First-principles data

We ran r2SCAN+rVV10 on orthorhombic ScGeTe4 in Cmc2_1, orthorhombic and found that its average Bader volume per Sc atom is 11.7 Å³, its average Bader volume per Ge atom is 20.6 Å³ and its average Bader volume per Te atom is 36.5 Å³.